First-principles data

At the PET-OMat-S (machine-learned potential) level, CdCo₃O₄ (P4̄m2, tetragonal) (remark: not the ground state) shows a C44 of 41.30 GPa, a νH of 0.396, a longitudinal wave velocity of the polycrystalline aggregate of 5.237 km s⁻¹, a polycrystalline transverse sound velocity of 2.173 km s⁻¹ and a θD^el of 308.8 K. At the PET-OMat-S (machine-learned potential) level, Sc3PdAg2 (P4/mmm) shows a C44 of 42.74 GPa, a νH of 0.356, a longitudinal wave velocity of the polycrystalline aggregate of 4.363 km s⁻¹, a polycrystalline transverse sound velocity of 2.064 km s⁻¹ and a θD^el of 256.3 K.